Computed values

r2SCAN+rVV10//rev-vdW-DF2 run on surface step ZrBr4* + AlI3* → AlBrI3* + ZrBr3* at the Al-terminated (110) facet of D0_23-type ZrAl3 (remark: the same calculation in rev-vdW-DF2 missed its lab check; further bonds break past the saddle) finished: E_a relative to separately adsorbed reactants = 1.80 eV
optB88-vdW//rev-vdW-DF2 run on the reaction Rh(Me-amd)(CO)2* + O* → Rh(CO)2* + CH3NC(CH3)(O)NCH3* on Rh(111) precovered with 10.2 O per nm², 1.57 nm² cell, Me-amd: N,N'-dimethylacetamidinate (remark: the same calculation in rev-vdW-DF2 missed its lab check on clean surfaces' barriers; the barrier may be too high, as the path starts above the reactants' lowest state; DFT didn't follow the whole path) finished: E_a relative to separately adsorbed reactants = 4.60 eV
r2SCAN+rVV10//rev-vdW-DF2 run on the reaction MoO(OH)Cl2* + H* → MoOCl2* + H2O* on Mo/Si-terminated tetragonal MoSi2(110) (remark: the same calculation in rev-vdW-DF2 missed its lab check; the saddle is only one stage's, and another may be higher; DFT didn't follow the whole path) finished: E_a relative to separately adsorbed reactants = 1.42 eV
RPBE//rev-vdW-DF2 run on reaction AlH(CH3)2Cl* + RuCl3* → Al(CH3)2Cl* + RuHCl3* on the Al/Ru-terminated RuAl(110) surface (remark: an earlier saddle may be higher) finished: E_a relative to separately adsorbed reactants = 0.00 eV
RPBE//rev-vdW-DF2 run on reaction IrCp(CO)2* + O* → Ir(cyclo[CCHCHCHCH])(CO)2* + OH* on Ir(111) precovered with 7.4 O per nm², in-plane cell area 1.61 nm² finished: E_a relative to separately adsorbed reactants = 1.98 eV
RPBE//rev-vdW-DF2 run on reaction Ru(cymene)(tmm)* + O* → Ru(cymene)* + CH2C(CH2)CH2O* on Ru(0001) precovered with 5.0 O per nm², 1.59 nm² cell, cymene: p-cymene, tmm: trimethylenemethane (remark: a lower minimum lies just before the saddle; DFT didn't follow the whole path) finished: E_a relative to separately adsorbed reactants = 0.09 eV
r2SCAN+rVV10//rev-vdW-DF2 run on ALD surface step MoOCl4* + Al* → MoOCl3* + AlCl* on Mo(110) with 14.3 nm⁻² of preadsorbed Al, in-plane cell area 1.12 nm² (remark: the same calculation in rev-vdW-DF2 missed its lab check on clean surfaces' barriers; it may split as it lands; only an estimate, as no saddle converged) finished: E_a relative to separately adsorbed reactants = 1.04 eV
RPBE//rev-vdW-DF2 run on reaction N2H4* + CH3O* → CH3OH* + NH2NH* on the Hf/N-terminated HfN(100) surface (remark: a lower minimum lies just before the saddle) finished: E_a relative to separately adsorbed reactants = 0.73 eV
optB88-vdW//rev-vdW-DF2 run on reaction TiCpCl3* + H* → TiCpCl2* + HCl* on Si-terminated C54-TiSi2(111) precovered with 13.9 H per nm², in-plane cell area 1.36 nm² (remark: the same calculation in rev-vdW-DF2 missed its lab check on clean surfaces' barriers; the surface itself rearranges; may include a further rebuilding of the surface) finished: E_a relative to separately adsorbed reactants = 1.51 eV